First-principles data

Within r2SCAN+rVV10//rev-vdW-DF2, the reaction HF* + O* → OH* + F* on Al/Cu-terminated θ-CuAl2(101) (remark: not checked against measurements) is found to have a reaction energy for separately adsorbed reactants and products of -1.08 eV. Within PBE0-D3(BJ)//ωB97X-D3(BJ), the THF-ligated MoO$_{2}$Cl$_{2}$ losing atomic Cl in the gas phase to form MoO$_{2}$Cl(thf) (thf: tetrahydrofuran) (remark: not checked against measurements) is found to have a D_0 of 3.37 eV. Within optB88-vdW//rev-vdW-DF2, the reaction Al(Me-amd)I2* → Al(Me-amd)I* + I* on Al-terminated NiAl(100) (Me-amd: N,N'-dimethylacetamidinate) (remark: the same calculation in rev-vdW-DF2 missed its lab check; a bond is so stretched that an adsorbate may be little more than its pieces; close to its periodic image, so may depend on the cell's size; no saddle was found on the path) is found to have an energy barrier of the proposed pathway from the adsorbed reactant of 0.19 eV. rock salt AlN with Ca on 8.33% of the cation sites and Sn on 8.33% of the cation sites (stress-free, one quasi-random Al40Ca4Sn4N48 cell) was studied in r2SCAN+rVV10, where its effective coordination number of Al equals 5.7, its mean bond length at Al sites equals 2.048 Å, its effective coordination number of Sn equals 5.8, its mean bond length at Sn sites equals 2.134 Å, its effective coordination number of Ca equals 5.9 and its mean bond length at Ca sites equals 2.248 Å.